## amorphous indium-gallium-zinc oxide with a cation ratio of In:Ga:Zn = 5:1:3
G₀W₀@r2SCAN results
remark: a learned potential made the glass; larger cells give narrower gaps
calculated gap measured between the tail states: 2.42 eV